Task: estimate the HSE06 on r2SCAN geometries result for an O atom (bonded to 3 Ga; to 3 Ga and 1 Zn without the defect; 2.77 Å from the defect) at an O vacancy with one H 3.9 Å away (charge +1; as H on metal; the missing O was bonded to 3 Ga; the metals nearest to the vacant site are Ga at 1.8 Å, Ga at 2.1 Å, Ga at 2.4 Å, Ga at 2.9 Å and Ga at 3.2 Å) in amorphous Ga-Zn oxide (Ga:Zn = 5:1) (remark: such values missed their lab check; a learned potential made the glass).
Answer: NQCC C_Q for ¹⁷O 4.27 MHz

Q: What does HSE06 on r2SCAN geometries give for an O atom (bonded to 4 Zn; 2.88 Å from the defect) at an O vacancy holding two H (charge +2; as one H on metal and a hydroxyl; the missing O was bonded to 4 Zn; nearest metals Zn at 1.7 Å, Zn at 2.0 Å, Zn at 2.2 Å, Zn at 2.6 Å and In at 3.1 Å) in non-crystalline In-Zn oxide of metal composition In:Zn = 1:5 (remark: such values missed their lab check; a learned potential made the glass; includes a lasting rearrangement of the glass)?
A: The NQCC C_Q for ¹⁷O is 4.03 MHz.

Task: estimate the HSE06 on r2SCAN geometries result for an O atom (bonded to 4 In; 2.61 Å from the defect) at interstitial H (charge -1; as H on metal; nearest metals In at 2.1 Å, In at 2.2 Å, In at 2.4 Å, In at 2.5 Å and In at 3.2 Å) in In2O3 in the amorphous phase (remark: such values missed their lab check; a learned potential made the glass; usually not the lowest form at this charge; includes a lasting rearrangement of the glass).
Answer: NQCC C_Q for ¹⁷O -2.50 MHz

Task: estimate the HSE06 on r2SCAN geometries result for an O atom (bonded to 3 Ga; 2.69 Å from the defect) at an O vacancy holding one H (charge -1; as H on metal; the missing O was bonded to 2 Ga and 1 Zn; nearest metals Ga at 1.4 Å, Ga at 2.1 Å, Zn at 2.6 Å, Ga at 2.9 Å and Ga at 3.1 Å) in amorphous 1:2:1 indium-gallium-zinc oxide (remark: such values missed their lab check; a learned potential made the glass; it may ionize in a larger cell; metals trap two of the electrons, and in HSE06 such forms are almost never as stable as charge +1).
Answer: NQCC C_Q for ¹⁷O 6.43 MHz

Task: estimate the r²SCAN result for an O atom (bonded to 2 In and 1 Ga; 3.08 Å from the defect) at an O vacancy with one H 2.7 Å away (charge -1; as H on metal; the missing O was bonded to 3 In; the metals nearest to the vacant site are Ga at 1.6 Å, In at 2.1 Å, In at 2.1 Å, In at 2.2 Å and In at 3.9 Å) in amorphous 10:1:1 indium-gallium-zinc oxide (remark: such values missed their lab check; a learned potential made the glass; it may ionize in a larger cell; metals trap two of the electrons, and in HSE06 such forms are almost never as stable as charge +1).
Answer: NQCC C_Q for ¹⁷O 5.45 MHz and ηQ 0.64

Q: What does LAK on r2SCAN geometries give for an O atom (bonded to 3 Ga; 3.74 Å from the defect) at interstitial H (charge -1; as a hydroxyl; nearest metals Ga at 2.6 Å, Ga at 2.6 Å, Ga at 2.8 Å, Ga at 3.4 Å and Zn at 3.4 Å) in amorphous 2:3:1 indium-gallium-zinc oxide (remark: such values missed their lab check; a learned potential made the glass; it may ionize in a larger cell; metals trap two of the electrons, and in HSE06 such forms are almost never as stable as charge +1)?
A: The NQCC C_Q for ¹⁷O is 5.41 MHz.

Q: What does HSE06 on r2SCAN geometries give for an O atom (bonded to 1 Ga and 2 Zn; 3.45 Å from the defect) at an O vacancy holding one H (charge -1; as H on metal; the missing O was bonded to 1 Ga and 2 Zn; nearest metals Zn at 1.5 Å, Ga at 1.6 Å, Zn at 1.9 Å, Ga at 3.2 Å and Zn at 3.2 Å) in non-crystalline Ga-Zn oxide of metal composition Ga:Zn = 1:2 (remark: such values missed their lab check; a learned potential made the glass; metals trap two of the electrons, and in HSE06 such forms are almost never as stable as charge +1; the sign means little, as η is near 1)?
A: The NQCC C_Q for ¹⁷O is 4.83 MHz.

Q: What does LAK on r2SCAN geometries give for an O atom (bonded to 2 Ga and 1 Zn; 3.34 Å from the defect) at an O vacancy (charge 0; the missing O was bonded to 1 In, 1 Ga and 2 Zn; nearest metals Zn at 1.7 Å, In at 1.7 Å, Zn at 1.8 Å, Ga at 2.4 Å and Ga at 3.6 Å) in amorphous 1:4:1 indium-gallium-zinc oxide (remark: such values missed their lab check; a learned potential made the glass; the sign means little, as η is near 1)?
A: The NQCC C_Q for ¹⁷O is -3.46 MHz.

Q: What does r²SCAN give for an O atom (bonded to 4 In; 3.64 Å from the defect) at interstitial H (charge -1; as a hydroxyl; nearest metals Zn at 2.4 Å, In at 2.6 Å, In at 2.9 Å, In at 3.0 Å and In at 3.0 Å) in non-crystalline In-Zn oxide of metal composition In:Zn = 5:1 (remark: such values missed their lab check; a learned potential made the glass; the structure isn't a minimum in HSE06; it may ionize in a larger cell; metals trap two of the electrons, and in HSE06 such forms are almost never as stable as charge +1; includes a lasting rearrangement of the glass)?
A: The NQCC C_Q for ¹⁷O is 0.85 MHz and the ηQ is 0.66.

Q: What does r²SCAN give for an O atom (bonded to 2 In and 1 Zn; to 2 In and 2 Zn without the defect; 3.92 Å from the defect) at an O vacancy holding one H (charge +1; as H on metal; the missing O was bonded to 2 In and 1 Zn; nearest metals Zn at 1.8 Å, In at 2.0 Å, In at 2.3 Å, In at 3.2 Å and Zn at 3.5 Å) in non-crystalline In-Zn oxide of metal composition In:Zn = 1:2 (remark: such values missed their lab check; a learned potential made the glass; the sign means little, as η is near 1)?
A: The NQCC C_Q for ¹⁷O is 3.94 MHz and the ηQ is 0.94.

Q: What does r²SCAN give for an O atom (bonded to 1 In, 1 Ga and 1 Zn; 3.25 Å from the defect) at an O vacancy holding two H (charge 0; as one H on metal and a hydroxyl; the missing O was bonded to 2 In and 1 Ga; nearest metals Ga at 1.9 Å, In at 2.3 Å, In at 2.5 Å, Zn at 3.2 Å and Zn at 3.8 Å) in amorphous 5:1:6 indium-gallium-zinc oxide (remark: such values missed their lab check; a learned potential made the glass; it may ionize in a larger cell)?
A: The NQCC C_Q for ¹⁷O is 3.90 MHz and the ηQ is 0.59.

Q: What does r²SCAN give for an O atom (bonded to 3 Ga at 1.86 to 1.92 Å) in non-crystalline In-Ga oxide of metal composition In:Ga = 1:2 (defect-free, quenched sample 8) (remark: such values missed their lab check; a learned potential made the glass)?
A: The NQCC C_Q for ¹⁷O is 5.99 MHz and the ηQ is 0.15.

Task: estimate the LAK on r2SCAN geometries result for an O atom (bonded to 2 In and 1 Ga; 3.37 Å from the defect) at an O vacancy (charge 0; the missing O was bonded to 1 In, 1 Ga and 2 Zn; nearest metals In at 1.7 Å, Zn at 1.9 Å, Zn at 2.2 Å, Ga at 2.6 Å and In at 3.6 Å) in amorphous 3:2:1 indium-gallium-zinc oxide (remark: such values missed their lab check; a learned potential made the glass; includes a lasting rearrangement of the glass).
Answer: NQCC C_Q for ¹⁷O 3.09 MHz

Q: What does LAK on r2SCAN geometries give for an O atom (bonded to 1 Ga and 2 Zn; 2.70 Å from the defect) at interstitial H (charge +1; as a hydroxyl; nearest metals Ga at 2.6 Å, In at 2.7 Å, In at 2.7 Å, Ga at 3.0 Å and Zn at 3.4 Å) in amorphous InGaZnO4 (remark: such values missed their lab check; a learned potential made the glass; includes a lasting rearrangement of the glass)?
A: The NQCC C_Q for ¹⁷O is 5.86 MHz.

Task: estimate the HSE06 on r2SCAN geometries result for an O atom (bonded to 2 In and 2 Zn; 3.57 Å from the defect) at interstitial H (charge -1; as a hydroxyl; nearest metals Zn at 2.4 Å, Zn at 2.5 Å, Zn at 2.6 Å, Zn at 2.8 Å and In at 3.3 Å) in non-crystalline In-Zn oxide of metal composition In:Zn = 1:1 (remark: such values missed their lab check; a learned potential made the glass; it may ionize in a larger cell; metals trap two of the electrons, and in HSE06 such forms are almost never as stable as charge +1).
Answer: NQCC C_Q for ¹⁷O 1.17 MHz

Task: estimate the HSE06 on r2SCAN geometries result for an O atom (bonded to 2 In and 1 Zn at 1.86 to 2.15 Å) in amorphous In-Ga-Zn oxide (In:Ga:Zn = 4:1:1) (defect-free, quenched sample 6) (remark: such values missed their lab check; a learned potential made the glass).
Answer: NQCC C_Q for ¹⁷O 4.73 MHz

Task: estimate the r²SCAN result for an O atom (bonded to 2 In and 1 Zn; 3.30 Å from the defect) at interstitial H (charge +1; as a hydroxyl; nearest metals In at 2.6 Å, Ga at 2.7 Å, In at 2.7 Å, In at 2.8 Å and In at 2.8 Å) in amorphous 3:1:1 indium-gallium-zinc oxide (remark: such values missed their lab check; a learned potential made the glass).
Answer: NQCC C_Q for ¹⁷O 5.79 MHz and ηQ 0.53

Task: estimate the HSE06 on r2SCAN geometries result for an O atom (bonded to 2 In and 2 Zn; 3.71 Å from the defect) at an O vacancy (charge +2; the missing O was bonded to 1 In and 3 Zn; nearest metals Zn at 2.3 Å, Zn at 2.3 Å, Zn at 2.5 Å, In at 2.5 Å and Zn at 3.1 Å) in non-crystalline In-Zn oxide of metal composition In:Zn = 1:3 (remark: such values missed their lab check; a learned potential made the glass; includes a lasting rearrangement of the glass; the sign means little, as η is near 1).
Answer: NQCC C_Q for ¹⁷O 2.40 MHz

Q: What does r²SCAN give for an O atom (bonded to 1 In and 2 Ga; 2.93 Å from the defect) at an O vacancy holding one H (charge +1; as H on metal; the missing O was bonded to 1 In and 2 Ga; nearest metals Ga at 1.9 Å, Ga at 2.1 Å, In at 2.2 Å, Ga at 3.6 Å and Ga at 3.6 Å) in non-crystalline In-Ga oxide of metal composition In:Ga = 1:5 (remark: such values missed their lab check; a learned potential made the glass)?
A: The NQCC C_Q for ¹⁷O is 4.85 MHz and the ηQ is 0.48.

Q: What does LAK on r2SCAN geometries give for an O atom (bonded to 2 In, 1 Ga and 1 Zn; 3.21 Å from the defect) at an O vacancy with one H 2.3 Å away (charge -1; as H on metal; the missing O was bonded to 2 In and 1 Zn; the metals nearest to the vacant site are In at 1.6 Å, In at 1.8 Å, Zn at 2.3 Å, Zn at 2.8 Å and Zn at 3.3 Å) in amorphous 2:1:2 indium-gallium-zinc oxide (remark: such values missed their lab check; a learned potential made the glass; metals trap two of the electrons, and in HSE06 such forms are almost never as stable as charge +1)?
A: The NQCC C_Q for ¹⁷O is 2.79 MHz.

Q: What does r²SCAN give for an O atom (bonded to 4 In; 3.71 Å from the defect) at an O vacancy (charge +2; the missing O was bonded to 2 In and 1 Ga; nearest metals Ga at 2.0 Å, In at 2.3 Å, In at 2.6 Å, Ga at 2.9 Å and Ga at 3.7 Å) in amorphous In-Ga oxide (In:Ga = 2:1) (remark: such values missed their lab check; a learned potential made the glass)?
A: The NQCC C_Q for ¹⁷O is 3.77 MHz and the ηQ is 0.40.

Task: estimate the r²SCAN result for an O atom (bonded to 3 Ga; 2.76 Å from the defect) at interstitial H (charge -1; as H on metal; nearest metals In at 1.8 Å, In at 2.1 Å, In at 3.1 Å, Ga at 3.3 Å and Ga at 3.3 Å) in amorphous In-Ga oxide (In:Ga = 1:1) (remark: such values missed their lab check; a learned potential made the glass; usually not the lowest form at this charge; includes a lasting rearrangement of the glass).
Answer: NQCC C_Q for ¹⁷O 5.97 MHz and ηQ 0.52

Q: What does LAK on r2SCAN geometries give for an O atom (bonded to 3 In and 1 Zn; 3.33 Å from the defect) at an O vacancy holding one H (charge -1; as H on metal; the missing O was bonded to 4 In; nearest metals In at 2.0 Å, In at 2.2 Å, In at 2.3 Å, In at 2.6 Å and Zn at 3.5 Å) in non-crystalline In-Zn oxide of metal composition In:Zn = 2:1 (remark: such values missed their lab check; a learned potential made the glass; it may ionize in a larger cell; metals trap two of the electrons, and in HSE06 such forms are almost never as stable as charge +1)?
A: The NQCC C_Q for ¹⁷O is 1.08 MHz.

Task: estimate the HSE06 on r2SCAN geometries result for an O atom (bonded to 2 In and 2 Zn; 2.90 Å from the defect) at an O vacancy holding two H (charge 0; as two H on metals; the missing O was bonded to 2 In and 2 Zn; nearest metals In at 2.0 Å, Zn at 2.1 Å, Zn at 2.2 Å, In at 2.9 Å and Ga at 3.1 Å) in amorphous 1:1:4 indium-gallium-zinc oxide (remark: such values missed their lab check; a learned potential made the glass).
Answer: NQCC C_Q for ¹⁷O -3.77 MHz